DFT results

SrPd2O6 [P-31m] by GGA-PBEsol (remark: doubtful: two programs disagree under PBEsol; without LO-TO splitting) -> ω_max(Γ) 611 cm-1